Simulation summary

DFT-r2SCAN predicts that the (10-10) surface of Ga3PAs2 (P63mc) (10.2 Å film) has an electron affinity χ of 3.9 eV. r2SCAN+D4 gives the wurtzite CdO(112̄0) surface (thickness t = 7.3 Å) an electron affinity χ of 5.1 eV. HSE06@PBE gives the trigonal calcium zinc arsenide CaZn₂As₂(101̄1) surface (P3̄m1) (thickness t = 6.4 Å) an electron affinity χ of 3.5 eV. PBE+D3 predicts that the (11-20) surface of GaAlBi2 (P3m1) (11.2 Å film) has an electron affinity χ of 3.9 eV. DFT-PBE predicts that the rhombohedral CdZnSeTe(112̄0) surface (R3m) (thickness t = 8.4 Å) has an electron affinity χ of 3.7 eV. DFT-PBEsol predicts that a freestanding sheet of PbSb₂Te₄ has an electron affinity χ of 4.4 eV. LAK predicts that the trigonal magnesium mercury sulfide MgHg₂S₃(112̄0) surface (P3m1) (thickness t = 8.2 Å) has an electron affinity χ of 4.4 eV. PBE+D4 predicts that the orthorhombic potassium sodium telluride KNaTe(001) surface (Pnma) (thickness t = 18.7 Å) has an electron affinity χ of 1.8 eV. PBEsol+D3(BJ) gives the trigonal cadmium mercury telluride CdHgTe₂(112̄0) surface (P3m1) (thickness t = 9.2 Å) an electron affinity χ of 4.0 eV. DFT-PBEsol gives the cubic BSb(110) surface (thickness t = 3.7 Å) an electron affinity χ of 4.2 eV. BLYP gives a (0001) film of GaAlO3 (about 9 Å thick, with Y for the outermost Ga) an electron affinity χ of 1.1 eV. DFT-PBEsol predicts that the trigonal SnPbSSe(112̄0) surface (P3m1) (thickness t = 6.1 Å) (remark: doubtful: the cells may differ in a second way, such as a distortion that only some of them made, so their differences needn't come from the stated change) has an electron affinity χ of 4.1 eV. r2SCAN+D3(BJ) predicts that a freestanding sheet of tetragonal zinc iodide ZnI₂ (P4₂/nmc) (layer count 2) has an electron affinity χ of 3.1 eV. Experiment gives SnS2 (P-3m1) an electron affinity of 4.24 eV. PBE+D3 predicts that a freestanding sheet of 2H-SnS₂ (layer count 2) has an electron affinity χ of 5.2 eV. rev-vdW-DF2 predicts that a freestanding sheet of rhombohedral Sb₂S₃ (R3̄m) (1 layer thick) has an electron affinity χ of 5.3 eV. BLYP gives a (110) film of AlAs (about 8 Å thick, with Sb for the outermost As) an electron affinity χ of 3.8 eV.